Calculated properties

Task: estimate the rev-vdW-DF2 result for PbTiO3 (Amm2).
Answer: E_form -2.55 eV atom⁻¹
Experiment gives PbTiO3 (macedonite, P4mm) a formation enthalpy of -1198.7 kJ/mol (298.15 K).

Q: What does MACE-MPA-0 (machine-learned potential) give for SnGe5N8 (R-3m)?
A: The E_form is 0.07 eV atom⁻¹.

Task: estimate the PET-OMat-S (machine-learned potential) result for spinel cadmium thioindate.
Answer: vL (polycrystal) 4.441 km s⁻¹, speed of sound (shear waves, polycrystal) 2.156 km s⁻¹ and ΘD (elastic) 250.4 K
As measured, it has a Debye temperature of 480 K (200 K, calorimetric, effective value from heat capacity at this temperature).

Q: What does MACE-MPA-0 (machine-learned potential) give for TiF (titanium(I) fluoride) (P63mc) (under 10 GPa pressure)?
A: The V/N is 11.1 Å^3/atom.